DFT results

Ba$_6$Mg$_7$H$_{26}$ in Immm, No. 71 by r2SCAN -> highest polar longitudinal optical phonon frequency 1380 cm-1
ε-InSe in P$\bar{6}$m2, No. 187, Se 3d XPS peak, reference: 2H-NbSe2, in space group 194 by r2SCAN -> core-level-to-VBM binding energy difference 53.84 eV, XPS binding energy shift 0.74 eV, initial-state CLS 0.23 eV, final-state contribution to the core-level shift 0.51 eV
CuFeF6 in R-3, at 600 K by r2SCAN+U -> 50% thermal conductivity accumulation frequency 85 cm-1, 90% thermal conductivity accumulation frequency 306 cm-1
alpha-SnWO$_4$, W 4f7/2 XPS peak by HSE06 -> core-level-to-VBM binding energy difference 33.83 eV
ThNF in R$\bar{3}$m, No. 166 by r2SCAN -> effective longitudinal optical phonon frequency 64 meV
RuO(PO4) in C2/c, at 300 K by r2SCAN -> median phonon MFP for thermal transport 37 nm, κ-weighted median phonon speed 3.7 km s⁻¹, τ$_{median}$ of heat-conducting phonons 8.3 ps
Sc$_8$InS$_4$ in I4/m, No. 87 by r2SCAN -> highest phonon energy ħω_max 50 meV
Sr$_2$SnO$_2$S$_2$ in C2/m, No. 12 by r2SCAN -> highest lattice vibrational frequency 671 cm-1, maximum longitudinal phonon frequency at the Gamma point 671 cm-1, average phonon wavenumber 234 cm-1, Debye temperature from the first moment of the phonon density of states 450 K, width of the widest forbidden frequency range between phonon bands 122 cm-1, vibrational energy at 0 K 43.6 meV atom⁻¹